First-principles data

dissociation of adsorbed Mo(cyclo[CCHCHCHCH])(CO)2(NO) into Mo(CO)2(NO)* and cyclo[CCHCHCHCH]* on Mo(111) was studied in RPBE//rev-vdW-DF2 (remark: the barrier may be far too high, as the path may not begin at the reactant's lowest pose; no saddle was found on the path), where its barrier along the proposed path, relative to the adsorbed reactant equals 0.39 eV.

Within DFT (r2SCAN), the Σ85 (760)[001] symmetric tilt grain boundary in fcc Cu (remark: a lower structure may exist; may depend on the cell's size) is found to have a distance from the center of the largest interstitial hole to the nearest nucleus of 1.96 Å.

Within scalar-relativistic r2SCAN, a pair of neutral Li and Ru atoms in vacuum (lowest-energy state found, separate α and β spatial orbitals) is found to have an expectation value of the total spin-squared operator S² at r = 1.4 Å of 1.27, an expectation value of the total spin-squared operator S² at r = 1.5 Å of 3.75, an expectation value of the total spin-squared operator S² at r = 1.6 Å of 3.75, an expectation value of the total spin-squared operator S² at r = 1.8 Å of 3.80 and an expectation value of the total spin-squared operator S² at r = 2 Å of 3.81.

A H$_\text{i}$-Ge$_\text{Al}$ pair in α-Al$_{2}$O$_{3}$ [R$\bar{3}$c, no. 167] (charge -2, C3 symmetry, local vibrational mode: the 2nd highest of 2, a bend or wag of H across its bonds to Ge and Al, 2-fold degenerate) was studied in DFT (r2SCAN), where its harmonic wavenumber equals 1220 1/cm, its harmonic vibrational wavenumber (fewer displacements, as in the comparison of functionals) equals 1222 1/cm and its harmonic LVM frequency ω after D-for-H substitution at the defect equals 899 1/cm.

the gas-phase reaction CH3C(CH2)CCH → CH2C(CH2)CCH + H was studied in CCSD(T)//PBE0-D3(BJ) (remark: not checked against measurements; the program warned about an electronic state), where its reaction enthalpy at 298 K equals 382.8 kJ/mol.

atomic O adsorbed on Rh(111) precovered with 10.2 O per nm² (1.57 nm² cell) was studied in r2SCAN+rVV10//rev-vdW-DF2 (remark: the same calculation in rev-vdW-DF2 missed its lab check on clean surfaces; the slab's lower magnetic state isn't used; the clean surface's cell may differ in width), where its adsorption energy relative to that on the clean surface (positive = destabilized) equals 0.84 eV.

Within r2SCAN+rVV10, the reaction Cl* + BuSH → SBu* + HCl (BuSH = butanethiol) on low-cristobalite SiO$_{2}$(101) carrying 4.9 surface-bound Cl per nm² (surface cell area 1.63 nm²) (remark: not checked against measurements) is found to have a reaction energy from the separated reactants to the adsorbed products of -0.09 eV, an overall reaction energy, separated reactants to separated products of 0.24 eV and a desorption energy E$_{des}$ of the gas-phase product of 0.33 eV.

Within DFT (r2SCAN), Ge on Ga's site next to interstitial H in wurtzite GaN [P63mc] (charge 0, Cs symmetry, local vibrational mode: the 2nd highest of 3) is found to have a harmonic wavenumber of 1389 1/cm and a harmonic LVM frequency ω after D-for-H substitution at the defect of 1012 1/cm.

Within r2SCAN (VASP), C on Ge's site at the coherent twin boundary on (111) in Ge [Fd$\bar{3}$m, no. 227] (net charge 0 e) (remark: not checked against measurements) is found to have a segregation energy at the site closest to the fault plane (negative = bound) of 0.042 eV, a segregation energy at the lowest-energy site near the fault (negative = bound) of -0.012 eV and a change in fault energy per 1% of sites, estimated for a dilute random solid solution of -0.9 mJ/m².

Within ωB97M-V/SMD//B3LYP-D4, the bond-cleaving attack of water, assisted by H$_{3}$PO$_{4}$, on the Si–N bond of the SiON cluster model Si(OSiH$_{3}$)$_{2}$(OH)-NHSiH$_{3}$ in the aqueous phase (1 M etchant, 3 more waters treated explicitly, associative channel) (remark: this method missed its lab check; in ωB97M-V/SMD it lies below a neighboring minimum, so is no barrier from that side) is found to have a ΔG‡(TS2, H transfer) measured from the separated reactants at 25 °C of 35.9 kJ/mol and a TS3 free energy vs. free reactants (Si-N bond rupture, 25 °C) of 29.3 kJ/mol.

Within DFT (r2SCAN), a Zn atom (bonded to 4 O at 1.94 to 2.08 Å) in amorphous indium zinc oxide with an atomic In:Zn ratio of 1:1 (sample 2, generated by quenching, no defect introduced) (remark: such values missed their lab check; a learned potential made the glass) is found to have a C_Q (e²qQ/h) of ⁶⁷Zn of 21.8 MHz and an asymmetry parameter η of the electric field gradient tensor of 0.35.

an N dangling bond (backed by two Si) near the interface of Si$_{3}$N$_{4}$ on Si(001) (1.6 Å into the amorphous Si3N4 from interface 1, total charge +1, reaction: N-H + H in a bond of the channel → bare N + H2) was studied in r2SCAN + transition-state theory with a kT/h prefactor (remark: one path at one site in one model; not checked against measurements), where its log10(k$_{forward}$ [s⁻¹]), ZPE included, at 125 °C equals -17.5, its log10(k$_{forward}$ [s⁻¹]), ZPE included, at 400 °C equals -4.9, its log10 k$_{r}$ (s⁻¹, ZPE-corrected, T = 125 °C) equals -1.8 and its log10 k$_{r}$ (s⁻¹, ZPE-corrected, T = 400 °C) equals 4.4.